Crystal & Space group & System & Method & Remark & Result \\
\hline
first transition state in the aqueous oxidation of the Ge-Si bond of Ge(GeH3)2(OH)-SiH3 (a cluster model of SiGe) by peracetic acid & - & 3 further explicit waters, etchant at 1 mol/L, multistep oxidation; at this point: Si-O forms & B3LYP-D4/C-PCM & the vibrations don't confirm a saddle & Ge–Si distance to the leaving group 2.395 Å; magnitude of the unstable-mode frequency 26 1/cm \\
dissociation of adsorbed SiH2I into SiH2* and I* on Si-terminated t-MoSi2(112) (tetragonal) & - & - & r2SCAN+rVV10//rev-vdW-DF2 & the same calculation in rev-vdW-DF2 missed its lab check & intrinsic activation energy of the surface step, from the adsorbed reactant 0.43 eV \\
Sc4Ru7Ge6 & Im-3m, No. 229 & structure optimized with r2SCAN & r2SCAN with spin–orbit coupling & - & ballistic-limit conductance per cross-sectional area, current crossing the (001) plane 0.258 ×10¹⁵ S/m²; ballistic-limit conductance per cross-sectional area, current crossing the (110) plane 0.263 ×10¹⁵ S/m²; ballistic-limit conductance per cross-sectional area, current crossing the (111) plane 0.265 ×10¹⁵ S/m² \\
beta-trisilicon tetranitride & - & Vac(N)–Vac(Si) complex, charge 0, spin 1/2, on the N site with 3 Si at a mean 1.73 Å, about Cs symmetry, nucleus: Si with 4 N at 1.73 to 1.74 Å, 4.04 Å from the atom with the most spin, mean of 2 alike & PBEsol on HSE06 geometries & - & site spin magnetisation (Voronoi-cell integration) 0.003 electrons \\
Mo adatom on free-standing 1H-WSe2 monolayer with a WSe_6 vacancy, one W removed with all six nearest Se & - & - & HSE06+rVV10 on r2SCAN+rVV10 geometries & not checked against measurements; the empty opening is metastable; leaving the opening costs more & energy barrier for passing through the monolayer from the landing site 0.13 eV \\
added hydrogen atom in amorphous Ti35Si22N43 & - & gas-phase H2 in equilibrium with the half-filled most stable site, ideal-gas approximation, mean over simulation cells & r2SCAN & not checked against measurements; a learned potential made the glass & log₁₀ P (gas pressure P in bar) at 25 °C -5.3; log₁₀ P (gas pressure P in bar) at 100 °C -2.9; log₁₀ P (gas pressure P in bar) at 400 °C 1.5 \\
aqueous cleavage of the Sn-O bond of Sn(OH)3-OSn(OH)2CH3 (a cluster model of a tin-oxo resist) by HF2⁻ & - & 3 addl. explicit H2O, 1 M etchant, alt. path (not lowest found), ligand association at the metal first & ωB97M-V/C-PCM//B3LYP-D4 & this method missed its lab check; the metal has fewer neighbors than in many solids, so may react far more easily than its film; the metal may hold too few waters; ωB97M-V's barriers on metals are below measured ones; forms with a further bridge, which can be much lower, were left out & Δ‡G at 25 °C (greatest increase from the reactants or any preceding local minimum) 60.3 kJ/mol \\
bare Si(100), with buckled dimers (p(2×2)) & - & one impact of a neutral 25 eV Ar atom, incident along the normal, aimed at a point 0.1 Å from the highest Si atom, on a line that passes 0.10 Å from Si at the top and 1.82 Å from Si 1.4 Å below the top, slab at 0 K & RPBE on r2SCAN geometries & not checked against measurements; one trajectory, not a mean & total-energy difference, final state (relaxed slab, departed species at rest) minus initial state (undisturbed slab, free projectile) 2.86 eV \\
C2H2 adsorbed on Rh(111) with a precoverage of 3.0 CHC nm⁻² & - & slab area 1.01 × 10⁻¹⁴ cm² per cell & RPBE//rev-vdW-DF2 & the same calculation in rev-vdW-DF2 missed its lab check on clean surfaces & adsorption energy, with more negative values meaning stronger binding -1.88 eV; shift in adsorption energy vs. the clean surface (positive if weaker) 0.22 eV \\
first transition state in the aqueous cleavage of the Si-O bond of Si(CH(CH3)2)(OH)2-OSiH3 (a cluster model of a low-k film or a silane's monolayer) by F⁻ & - & 3 further explicit waters, etchant at 1 mol/L, associative path; at this point: Si-F forms & ωB97M-V/SMD//B3LYP-D4 & - & Wiberg index of the scissile Si–O bond to the leaving group 0.62; IAO charge on the central Si atom 1.79 e; net atomic charge of the leaving O from IAO population analysis -1.03 e; Si-F Wiberg bond order (forming bond) 0.23 \\
w-ZnO:Mg with Mg at 25% of cation sites & - & zero pressure, single Zn36Mg12O48 SQS realization, uniform (no nucleation or domain walls) switching through the layered hexagonal structure & r2SCAN+rVV10 & this method missed its lab check; real films switch at far lower fields & Ec (intrinsic, max. path slope, forward) 13.5 MV/cm; intrinsic coercive field from the maximum slope of the switching path, backward 13.5 MV/cm \\
Y2MgCu2 & P4/mbm, No. 127 & structure optimized with r2SCAN & r2SCAN & - & ballistic-limit conductance per cross-sectional area, current crossing the (001) plane 0.597 ×10¹⁵ S/m²; ballistic-limit conductance per cross-sectional area, current crossing the (100) plane 0.613 ×10¹⁵ S/m²; ballistic-limit conductance per cross-sectional area, current crossing the (110) plane 0.602 ×10¹⁵ S/m²; ballistic-limit conductance per cross-sectional area, current crossing the (101) plane 0.649 ×10¹⁵ S/m²; ballistic-limit conductance per cross-sectional area, current crossing the (111) plane 0.656 ×10¹⁵ S/m² \\
3C-carborundum & F-43m, No. 216 & Te(C), +2 charge state, excluding phonon scattering by free carriers & PBEsol (partly with r2SCAN force constants) + T-matrix and Boltzmann transport & the same calculation in r2SCAN missed its lab check on dopants that give free carriers; the defect's scattering is probably a little low; may not be converged in the phonon mesh & critical defect density nc for a 10% loss of lattice thermal conductivity (LTC) at room temperature 1.4e+18 per cm³; critical defect density nc for a 50% loss of lattice thermal conductivity (LTC) at room temperature 3.8e+19 per cm³ \\
the gas-phase reaction Al(N(CH3)2)Br2 → Al(N(CH3)2)Br + Br & - & - & rev-vdW-DF2//PBE0-D3(BJ) & not checked against measurements & ΔH_rxn at 298 K 402.3 kJ/mol \\
vacuum-separated Hf0.5Zr0.5O2 (001) slab containing 6 cation planes and constructed from the tetragonal structure (space group P42/nmc) & - & 3.6 x 3.6 x 5.2 Å reference cell for hkl, interleaved Hf and Zr planes, top and bottom surfaces each with 2 HCl adsorbed per 26 Å² cell & LDA on r2SCAN+rVV10 geometries & not checked against measurements & surface energy per unit area (mean of both faces, relative to the crystal and free HCl at 0 K) -0.5 J/m²; ΔE vs. bulk m-phase (P21/c) and free HCl at 0 K -45.3 meV per cation; bulk energy of the parent phase with respect to monoclinic P21/c bulk 84.5 meV per cation; binding energy per adsorbed HCl relative to the pristine film (negative for favorable binding) -1.752 eV \\
gaseous TaF4(NHtBu) & - & name: (tert-butylamido)tetrafluorotantalum & ωB97M-V//ωB97X-D3(BJ) & not checked against measurements & vertical ionisation energy (VIE) 10.09 eV; VEA 0.40 eV; adiabatic electron affinity EA_ad 0.90 eV; vertical detachment energy (VDE) of the anion 1.61 eV \\
amorphous In-Ga-Zn oxide (In:Ga:Zn = 1:2:1) & - & O atom (neighbours Ga at 1.89 Å (which has 4 O), In at 2.14 Å (6 O), In at 2.18 Å (5 O), In at 2.47 Å (6 O)), defect-free, quenched sample 4, 1 eV broadening, energy scale calibrated to ZnO's measured peak & LAK with a full core hole on r2SCAN geometries & such values missed their lab check; a learned potential made the glass & onset energy of the oxygen K-edge NEXAFS spectrum at the 0.25 Mb level 531.97 eV; center of mass of the O K-edge XAS spectrum between 528 and 548 eV 538.22 eV; oxygen K-edge absorption peak energy (1st of 2 peaks) 533.4 eV; O K-edge NEXAFS peak energy (2nd peak out of 2) 538.1 eV \\
pseudomorphic Ti on Pd(110) & - & - & r2SCAN+rVV10 & this method missed its lab check on wetting; the slab's magnetism may be an artefact & overlayer-to-subsurface energy difference per atom, E_sub − E_surf, for the first ML capped by one substrate layer -0.72 eV \\
OH-terminated amorphous SiO2 (4.1 OH nm⁻²) & - & reaction O-H* + WF6 → O-WF5* + HF at a full inhibitor layer of (dimethylamino)trimethylsilane (bound by SiMe3(NMe2) + H* → SiC3H9* + C2H7N; 2.8 per nm²), A = 1.45 nm², P = 10 Pa & transition-state theory on rev-vdW-DF2//r2SCAN+rVV10 & not checked against measurements; one patch of a glass that a learned potential made; the slab has a lower form; with estimated vibrations & lg(r_net / s⁻¹) per site, competing pathways excluded, T = 250 °C -17.8; lg(r_net / s⁻¹) per site, competing pathways excluded, T = 400 °C -14.1; lg(r_net / s⁻¹) per site, competing pathways excluded, T = 550 °C -11.7 \\
third transition state in the aqueous cleavage of the Si-N bond of Si(NHSiH3)F2-NHSiH3 (a cluster model of silicon nitride) by HF with H3O⁺ & - & 3 further explicit waters, etchant at 1 mol/L, its parts already together, associative path; at this point: H transfer & B3LYP-D4/C-PCM & - & Si–N distance to the leaving group 1.836 Å; magnitude of the unstable-mode frequency 928 1/cm \\
3R-molybdenum(IV) sulfide & - & F(S), Wyckoff 3a site, 3-fold coordinated by Mo, mean neighbour distance 2.40 Å & HSE06 & this method missed its lab check on levels & emission bandwidth at room temperature for electron capture by a center of charge +1 0.30 eV \\
MoO(C2H5)Cl3 adsorbed on Mo(110) & - & - & RPBE//rev-vdW-DF2 & the same calculation in rev-vdW-DF2 missed its lab check; some starts fell apart, so it may be short-lived & E_f [Mo(s)/CH4(g)/HCl(g)/H2O(g)/H2(g) references] -1.63 eV \\
clean C54-TiSi2(001) & - & C atom (in C3H9Si; bonded to 3 H and Si; one of 2 alike) of reacted SiMe3Cl (split into C3H9Si (on Si and Ti) and Cl (on Ti)), coverage = 0.64/nm2 & PBEsol ΔSCF on r2SCAN+rVV10 geometries & not checked against measurements; the thin slab distorts; the surface is metastable, as it has a lower form; other products may be lower & BE(C 1s) + Φ(adsorbate-free surface) − BE(C 1s, C bonded to 3 H and Si in SiMe3Cl gas) -1.96 eV \\
pair of neutral Li and Xe atoms in vacuum & - & most stable electronic state found, E = 0 for the dissociated atoms & scalar-relativistic Hartree-Fock & not checked against measurements & interaction energy at a separation of 0.8 Å 99.84 eV; interaction energy at a separation of 0.9 Å 67.99 eV; interaction energy at a separation of 1 Å 48.09 eV; interaction energy at a separation of 1.1 Å 34.85 eV; interaction energy at a separation of 1.2 Å 25.51 eV; interaction energy at a separation of 1.3 Å 18.67 eV \\